Simulation summary

| compound | space group | system | functional | γ_surf [J/m2] |
|---|---|---|---|---|
| ZnSeF | C2 | (100) surface, 10.2 Å film | DFT-r2SCAN | 0.37 |